Computed values

orthorhombic GeSi3O8 in Cmmm, No. 65 ((010)-plane biaxial strain: +3%) was studied in PBE, where its longest Ge bond length in the first coordination shell equals 1.920 Å and its strain perpendicular to the (010) plane equals -0.790 %.